First-principles data

r²SCAN+D3(BJ) run on tantalum disulfide (R3̄m) finished: average DOS within approximately ±0.2 eV of the Fermi level = 0.503 states/eV per atom, average electron speed at the Fermi level = 5.319 10⁵ m/s
GAM run on Hf₂V₃Cu (R3̄m) finished: calculated energy band gap = 0.0 eV
r²SCAN+rVV10 run on NiCo₆Ag (P4/mmm) finished: average DOS within approximately ±0.2 eV of the Fermi level = 0.704 states/eV per atom, spin polarisation in the vicinity of the Fermi level = -65.80 %, largest local spin magnetic moment μ_spin = 2.032 μB
r²SCAN run on CdGa3 (Cmmm), +1% uniaxial strain along [010] finished: distance from Ga to its farthest first-shell neighbor = 3.124 Å, mean lateral strain ε_lat = -0.431 %
PBE+U run on SrGd₂Sc₂O₇ (I4/mmm) finished: length of lattice vector a = 4.052 Å, lattice constant c = 20.36 Å
r²SCAN run on W₃Ag₂Ni (P4/mmm) finished: bulk elastic modulus = 223 GPa
SevenNet-0+D3(BJ) (machine-learned potential) run on AsOF (P2₁), started as P21 finished: volume per atom = 17 Å³/atom
MACE-MPA-0 (machine-learned potential) run on V2CrB6 (P6/mmm) (remark: without LO-TO splitting) finished: highest phonon wavenumber at q = 0 (without LO–TO splitting) = 1013 cm⁻¹